- calcium gallium phosphide CaGa₂P₂ (P6₃/mmc, hexagonal): G0W0@r2SCAN hole complexity factor (G0W0) 1.4, G0W0 hole effective mass along the lightest direction 0.10 m₀, G0W0 hole effective mass along the heaviest direction 0.47 m₀, assured hole complexity factor (G0W0) 1.4, assured valence-band density of states effective mass in the G0W0 approximation 0.27 m₀
- FeSi-type RuGe: G0W0@r2SCAN hole complexity factor (G0W0) 2.4, G0W0 hole effective mass along the lightest direction 2.35 m₀, G0W0 hole effective mass along the heaviest direction 2.35 m₀, assured hole complexity factor (G0W0) 2.4, assured valence-band density of states effective mass in the G0W0 approximation 4.25 m₀
- rubidium metavanadate (Pbcm, orthorhombic): G0W0@r2SCAN hole complexity factor (G0W0) 2.2, G0W0 hole effective mass along the lightest direction 2.98 m₀, G0W0 hole effective mass along the heaviest direction 30.72 m₀, assured hole complexity factor (G0W0) 2.2, assured valence-band density of states effective mass in the G0W0 approximation 9.64 m₀
- scandium indium telluride ScInTe₃ (Cmc2₁, orthorhombic): G0W0@r2SCAN hole complexity factor (G0W0) 1.2, G0W0 hole effective mass along the lightest direction 0.27 m₀, G0W0 hole effective mass along the heaviest direction 1.97 m₀, assured hole complexity factor (G0W0) 1.2, assured valence-band density of states effective mass in the G0W0 approximation 0.56 m₀
- Sr₂Sn intermetallic (Pnma, orthorhombic): G0W0@r2SCAN hole complexity factor (G0W0) 2.1, G0W0 hole effective mass along the lightest direction 0.18 m₀, G0W0 hole effective mass along the heaviest direction 1.87 m₀, assured hole complexity factor (G0W0) 2.1, assured valence-band density of states effective mass in the G0W0 approximation 0.73 m₀
- strontium calcium silicide SrCaSi (Pnma, orthorhombic): G0W0@r2SCAN hole complexity factor (G0W0) 4.7, G0W0 hole effective mass along the lightest direction 0.30 m₀, G0W0 hole effective mass along the heaviest direction 3.39 m₀, assured hole complexity factor (G0W0) 4.7, assured valence-band density of states effective mass in the G0W0 approximation 1.57 m₀
- lithium strontium tin oxide Li₂SrSnO₄ (I4̄2m, tetragonal): G0W0@r2SCAN hole complexity factor (G0W0) 1.0, G0W0 hole effective mass along the lightest direction 2.62 m₀, G0W0 hole effective mass along the heaviest direction 4.77 m₀, assured hole complexity factor (G0W0) 0.9, assured valence-band density of states effective mass in the G0W0 approximation 2.56 m₀
- rhombohedral LaGaO3 (R-3c): G0W0@r2SCAN hole complexity factor (G0W0) 12.1, G0W0 hole effective mass along the lightest direction 0.85 m₀, G0W0 hole effective mass along the heaviest direction 1.90 m₀, assured hole complexity factor (G0W0) 12.1, assured valence-band density of states effective mass in the G0W0 approximation 7.07 m₀
- wurtz-stannite AgCd₂GaS₄: G0W0@r2SCAN hole complexity factor (G0W0) 1.4, G0W0 hole effective mass along the lightest direction 0.56 m₀, G0W0 hole effective mass along the heaviest direction 1.87 m₀, assured hole complexity factor (G0W0) 1.4, assured valence-band density of states effective mass in the G0W0 approximation 1.33 m₀
- calcite-type scandium borate: G0W0@r2SCAN hole complexity factor (G0W0) 9.4, G0W0 hole effective mass along the lightest direction 2.34 m₀, G0W0 hole effective mass along the heaviest direction 6.50 m₀, assured hole complexity factor (G0W0) 2.3, assured valence-band density of states effective mass in the G0W0 approximation 4.56 m₀
- Ca2BiH (P4/nmm): G0W0@r2SCAN hole complexity factor (G0W0) 1.6, G0W0 hole effective mass along the lightest direction 0.20 m₀, G0W0 hole effective mass along the heaviest direction 0.87 m₀, assured hole complexity factor (G0W0) 1.6, assured valence-band density of states effective mass in the G0W0 approximation 0.55 m₀
- KMgBO₃ (P2₁3, cubic): G0W0@r2SCAN hole complexity factor (G0W0) 5.5, G0W0 hole effective mass along the lightest direction 5.83 m₀, G0W0 hole effective mass along the heaviest direction 5.83 m₀, assured hole complexity factor (G0W0) 5.5, assured valence-band density of states effective mass in the G0W0 approximation 15.23 m₀